First-principles data

Compound & System & Theory & Remark & Result \\
\hline
melt-quenched amorphous InGaZnO$_{4}$ (quench rate 270 K/ps) & O atom (neighbours Ga at 1.80 Å (which has 3 O), Zn at 1.94 Å (5 O), In at 2.11 Å (6 O); 2.75 Å from the defect) at an O vacancy (charge +1; the missing O was bonded to 1 In, 1 Ga and 2 Zn; nearest metals Ga at 1.8 Å, Zn at 2.1 Å, In at 2.3 Å, Zn at 2.7 Å and Ga at 3.5 Å) & HSE06 on r²SCAN geometries & a learned potential made the glass; it may ionize in a larger cell; this form is never the stable one in HSE06 & s-projected atomic spin population (PAW sphere) 0.006 electrons; p component of the local spin magnetization in the PAW sphere 0.071 electrons \\
amorphous In-Ga-Zn-O (In:Ga:Zn = 1:1:2) & In atom (neighbours O at 2.03, 2.06, 2.13 and 2.14 Å; nearest metal Zn at 3.12 Å; 2.73 Å from the defect) at an O vacancy (charge +1; the missing O was bonded to 3 In and 1 Zn; nearest metals Zn at 1.9 Å, In at 2.1 Å, In at 2.4 Å, In at 2.7 Å and Zn at 3.6 Å) & DFT (r2SCAN) & a learned potential made the glass; it may ionize in a larger cell; this form is never the stable one in HSE06 & s-projected atomic spin population (PAW sphere) 0.005 electrons; p component of the local spin magnetization in the PAW sphere -0.001 electrons; net spin of d character in the atom's projector augmented-wave sphere 0.001 electrons \\
a-Ga-Zn-O (cation ratio Ga:Zn = 1:5) & O atom (neighbours Zn at 1.94 Å (which has 4 O), Ga at 1.94 Å (5 O), Zn at 1.95 Å (3 O), Zn at 2.04 Å (5 O); 4.56 Å from the defect) at an O vacancy holding one H (charge 0; as H on metal; the missing O was bonded to 1 Ga and 2 Zn; nearest metals Ga at 1.6 Å, Zn at 2.1 Å, Zn at 2.9 Å, Zn at 3.1 Å and Zn at 3.5 Å) & LAK on r²SCAN geometries & a learned potential made the glass; this form is never the stable one in HSE06 & s-projected atomic spin population (PAW sphere) 0.003 electrons; p component of the local spin magnetization in the PAW sphere 0.043 electrons \\
amorphous In-Ga-Zn oxide (In:Ga:Zn = 1:3:2) & Ga atom (neighbours O at 1.85, 1.86 and 1.90 Å; H at 1.62 Å; nearest metal Ga at 2.83 Å; 1.62 Å from the defect) at an O vacancy holding one H (charge 0; as H on metal; the missing O was bonded to 2 Ga and 1 Zn; nearest metals Ga at 1.8 Å, Ga at 1.9 Å, Zn at 2.6 Å, Ga at 3.5 Å and Zn at 3.6 Å) & DFT (r2SCAN) & a learned potential made the glass; this form is never the stable one in HSE06 & s-projected atomic spin population (PAW sphere) 0.045 electrons; p component of the local spin magnetization in the PAW sphere 0.043 electrons; net spin of d character in the atom's projector augmented-wave sphere 0.001 electrons \\
amorphous In-Ga-Zn-O (In:Ga:Zn = 1:4:1) & In atom (neighbours O at 2.03, 2.09, 2.10, 2.19 and 2.29 Å; nearest metal Zn at 3.12 Å; 4.39 Å from the defect) at an O vacancy (charge +1; the missing O was bonded to 3 Ga; nearest metals Ga at 1.8 Å, Ga at 2.4 Å, Ga at 2.8 Å, Ga at 2.9 Å and Ga at 3.1 Å) & LAK on r²SCAN geometries & a learned potential made the glass; this form is never the stable one in HSE06 & s-projected atomic spin population (PAW sphere) 0.002 electrons; p component of the local spin magnetization in the PAW sphere 0.002 electrons; net spin of d character in the atom's projector augmented-wave sphere 0.001 electrons \\
a-In-Zn-O (cation ratio In:Zn = 2:1) & In atom (neighbours O at 2.06, 2.09, 2.15, 2.15 and 2.30 Å; nearest metal In at 3.38 Å; 4.75 Å from the defect) at an O vacancy (charge +1; the missing O was bonded to 3 In; nearest metals In at 1.5 Å, In at 1.9 Å, In at 3.4 Å, Zn at 3.5 Å and In at 3.5 Å) & HSE06 on r²SCAN geometries & a learned potential made the glass; it may ionize in a larger cell; this form is never the stable one in HSE06 & s-projected atomic spin population (PAW sphere) 0.005 electrons; p component of the local spin magnetization in the PAW sphere 0.002 electrons; net spin of d character in the atom's projector augmented-wave sphere 0.001 electrons \\
a-In-Zn-O (cation ratio In:Zn = 1:3) & In atom (neighbours O at 2.03, 2.09, 2.12, 2.24 and 2.26 Å; nearest metal Zn at 3.01 Å; 3.2 Å from the defect) at interstitial H (charge 0; as H on metal; nearest metals Zn at 1.8 Å, Zn at 2.0 Å, In at 2.3 Å, In at 3.0 Å and Zn at 3.1 Å) & HSE06 on r²SCAN geometries & a learned potential made the glass; the structure isn't a minimum in HSE06; this form is never the stable one in HSE06 & s-projected atomic spin population (PAW sphere) -0.002 electrons; p component of the local spin magnetization in the PAW sphere -0.002 electrons; net spin of d character in the atom's projector augmented-wave sphere 0.000 electrons \\
amorphous In-Ga-Zn-O (In:Ga:Zn = 5:1:6) & H atom (neighbours Zn at 1.60 Å (which has 3 O), Zn at 1.69 Å (4 O); nearest O at 2.27 and 2.57 Å) at an O vacancy holding one H (charge 0; as H on metal; the missing O was bonded to 2 In and 2 Zn; nearest metals In at 1.8 Å, In at 2.0 Å, In at 2.5 Å, Zn at 2.5 Å and Zn at 2.8 Å) & HSE06 on r²SCAN geometries & a learned potential made the glass; it may ionize in a larger cell; this form is never the stable one in HSE06 & s-projected atomic spin population (PAW sphere) 0.015 electrons \\
amorphous In-Ga-Zn-O (In:Ga:Zn = 10:1:1) & In atom (neighbours O at 2.08, 2.09, 2.14, 2.26 and 2.28 Å; nearest metal In at 3.20 Å; 2.19 Å from the defect) at an O vacancy (charge +1; the missing O was bonded to 4 In; nearest metals In at 2.2 Å, In at 2.2 Å, In at 2.3 Å, In at 2.3 Å and In at 3.4 Å) & DFT (r2SCAN) & a learned potential made the glass; it may ionize in a larger cell; this form is never the stable one in HSE06 & s-projected atomic spin population (PAW sphere) 0.014 electrons; p component of the local spin magnetization in the PAW sphere 0.013 electrons; net spin of d character in the atom's projector augmented-wave sphere 0.005 electrons \\
amorphous In-Ga-Zn-O (In:Ga:Zn = 1:2:1) & Ga atom (neighbours O at 1.85, 1.86 and 1.92 Å; nearest metal Zn at 2.85 Å; 1.82 Å from the defect) with the most spin in its sphere at an O vacancy (charge +1; the missing O was bonded to 2 Ga and 1 Zn; nearest metals Zn at 1.8 Å, Ga at 1.8 Å, Ga at 2.9 Å, Ga at 3.2 Å and Ga at 3.2 Å) & LAK on r²SCAN geometries & a learned potential made the glass; this form is never the stable one in HSE06 & s-projected atomic spin population (PAW sphere) 0.116 electrons; p component of the local spin magnetization in the PAW sphere 0.118 electrons; net spin of d character in the atom's projector augmented-wave sphere 0.004 electrons \\
amorphous In-Ga-Zn-O (In:Ga:Zn = 1:3:6) & O atom (neighbours Ga at 1.88 Å (which has 3 O), Zn at 2.00 Å (4 O), Zn at 2.07 Å (5 O), Zn at 2.16 Å (4 O); 3.02 Å from the defect) at an O vacancy (charge +1; the missing O was bonded to 2 Ga and 1 Zn; nearest metals Ga at 1.7 Å, Ga at 1.8 Å, Zn at 2.6 Å, Zn at 3.2 Å and Ga at 3.3 Å) & HSE06 on r²SCAN geometries & a learned potential made the glass; this form is never the stable one in HSE06 & s-projected atomic spin population (PAW sphere) 0.003 electrons; p component of the local spin magnetization in the PAW sphere 0.055 electrons \\
amorphous In-Ga-Zn oxide (In:Ga:Zn = 2:1:1) & Zn atom (neighbours O at 1.95, 1.95 and 2.14 Å; nearest metal In at 2.77 Å; 1.69 Å from the defect) with the most spin in its sphere at an O vacancy (charge +1; the missing O was bonded to 1 In, 1 Ga and 1 Zn; nearest metals Zn at 1.7 Å, Ga at 2.0 Å, In at 2.2 Å, Ga at 2.8 Å and Zn at 3.5 Å) & LAK on r²SCAN geometries & a learned potential made the glass; it may ionize in a larger cell; this form is never the stable one in HSE06 & s-projected atomic spin population (PAW sphere) 0.111 electrons; p component of the local spin magnetization in the PAW sphere 0.081 electrons; net spin of d character in the atom's projector augmented-wave sphere -0.013 electrons \\
a-Ga-Zn-O (cation ratio Ga:Zn = 1:1) & Zn atom (neighbours O at 1.88, 2.03, 2.03 and 2.06 Å; H at 2.00 Å; nearest metal Ga at 2.78 Å; 2.0 Å from the defect) at interstitial H (charge 0; as H on metal; nearest metals Zn at 1.7 Å, Zn at 2.0 Å, Ga at 3.0 Å, Ga at 3.1 Å and Ga at 3.1 Å) & DFT (r2SCAN) & a learned potential made the glass; this form is never the stable one in HSE06 & s-projected atomic spin population (PAW sphere) -0.008 electrons; p component of the local spin magnetization in the PAW sphere -0.003 electrons; net spin of d character in the atom's projector augmented-wave sphere 0.050 electrons \\
amorphous In-Ga-Zn-O (In:Ga:Zn = 5:1:3) & O atom (neighbours Ga at 1.80 Å (which has 4 O), In at 2.13 Å (5 O), In at 2.15 Å (5 O); 3.21 Å from the defect) at an O vacancy (charge +1; the missing O was bonded to 3 In and 1 Zn; nearest metals Zn at 1.8 Å, In at 2.1 Å, In at 2.2 Å, In at 2.8 Å and Zn at 3.0 Å) & HSE06 on r²SCAN geometries & a learned potential made the glass; it may ionize in a larger cell; this form is never the stable one in HSE06 & s-projected atomic spin population (PAW sphere) 0.008 electrons; p component of the local spin magnetization in the PAW sphere 0.028 electrons \\
amorphous In-Ga-Zn-O (In:Ga:Zn = 4:2:3) & In atom (neighbours O at 2.09, 2.11, 2.15, 2.17 and 2.23 Å; nearest metal Ga at 3.09 Å; 3.63 Å from the defect) at interstitial H (charge 0; as H on metal; nearest metals Zn at 1.7 Å, In at 2.4 Å, Zn at 3.0 Å, In at 3.2 Å and Zn at 3.2 Å) & HSE06 on r²SCAN geometries & a learned potential made the glass; the structure isn't a minimum in HSE06; this form is never the stable one in HSE06 & s-projected atomic spin population (PAW sphere) -0.001 electrons; p component of the local spin magnetization in the PAW sphere -0.001 electrons; net spin of d character in the atom's projector augmented-wave sphere 0.001 electrons \\
a-Ga$_{2}$O$_{3}$ & Ga atom (neighbours O at 1.87, 1.88, 1.89 and 2.28 Å; H at 1.69 Å; nearest metal Ga at 2.83 Å; 1.69 Å from the defect) at an O vacancy holding one H (charge 0; as H on metal; the missing O was bonded to 3 Ga; nearest metals Ga at 1.7 Å, Ga at 2.0 Å, Ga at 2.2 Å, Ga at 3.0 Å and Ga at 3.4 Å) & HSE06 on r²SCAN geometries & a learned potential made the glass; this form is never the stable one in HSE06 & s-projected atomic spin population (PAW sphere) 0.038 electrons; p component of the local spin magnetization in the PAW sphere 0.039 electrons; net spin of d character in the atom's projector augmented-wave sphere 0.009 electrons \\